First-principles data

- InGa3N4 [Pmm2, #25], neutral missing Ga atom (site 1 of 2), supercell size: 32 atoms: HSE06 theoretical highest occupied to lowest unoccupied eigenvalue gap 0.846 eV, net magnetic moment of the simulation cell (spin only) 3 Bohr magnetons, maximum spin magnetic moment on a single atom 0.685 Bohr magnetons
- InAl2As2Sb [P3m1]: HSE06 theoretical highest occupied to lowest unoccupied eigenvalue gap 0.037 eV
- MoInO4 [P21/c]: r²SCANh theoretical highest occupied to lowest unoccupied eigenvalue gap 1.387 eV, maximum spin magnetic moment on a single atom 0.573 Bohr magnetons
- MgGeAs2 [I-42d, #122], Mg-site Ti, 1/8 substitution: GW (G₀W₀@r²SCAN) theoretical highest occupied to lowest unoccupied eigenvalue gap 0.515 eV
- In4Ga3Sb7 [Cm, #8]: LDA theoretical highest occupied to lowest unoccupied eigenvalue gap 0.000 eV
- CdZn3SnO6 [R3m, #160]: vdW-DF3-opt1 theoretical highest occupied to lowest unoccupied eigenvalue gap 0.000 eV
- Hf3SnS8 [P2/m, #10], Hf-site Nb (site 1 of 2), 1/6 substitution: rVV10 theoretical highest occupied to lowest unoccupied eigenvalue gap 0.000 eV
- SnSi7C2Ge6 [Cm], P substituting for C (4-fold site), 1 in 6: LDA theoretical highest occupied to lowest unoccupied eigenvalue gap 0.000 eV
- Pb7S5Se2 [P-1], neutral Pb interstitial, 28-atom cell: HSE06 theoretical highest occupied to lowest unoccupied eigenvalue gap 0.347 eV
- γ-WO3, W-site Pd (site 1 of 2), 1/8 substitution: DD-r²SCANH theoretical highest occupied to lowest unoccupied eigenvalue gap 1.161 eV, maximum spin magnetic moment on a single atom 0.648 Bohr magnetons
- YAsTe [Pnma]: HSE06 theoretical highest occupied to lowest unoccupied eigenvalue gap 0.084 eV
- ZrSiC2 [P3m1, #156], neutral missing C atom (site 6 of 8), supercell size: 48 atoms: PBEsol theoretical highest occupied to lowest unoccupied eigenvalue gap 0.000 eV